Simulation summary

A neutral P vacancy (site 2 of 6) in AlGa2In3P6 (space group P3m1, trigonal) (supercell size: 36 atoms) was studied in r2SCAN meta-GGA, where its calculated gap between the highest occupied and lowest unoccupied levels equals 0.000 eV.
Within DFT-LDA, Si at the Sb position in In3P2Sb (space group P3m1, trigonal) (site fraction 1/4) (remark: doubtful: the moment doesn't fit the electron count, so bands are partly filled on this k-mesh) is found to have a calculated gap between the highest occupied and lowest unoccupied levels of 0.000 eV.